First-principles data

| Formula | System | Theory | Force pulling the GaCl fragment back toward the surface at 232.96 fs [eV/Å] |
|---|---|---|---|
| Cl-modified GaAs(110) (3.0 Cl nm⁻² added to the bare surface) | recoil ejection of GaCl from the surface, kick along the outward normal to the group GaCl as a whole with ligands that it shared with its neighbours, which has 3 Ga-As and 1 Cl-Ga bonds to the surface and whose Ga lies 1.91 Å below the highest atom, 1.35 nm² cell at 0 K, one trajectory after a recoil of 5.882 eV | r2SCAN molecular dynamics | 0.26 |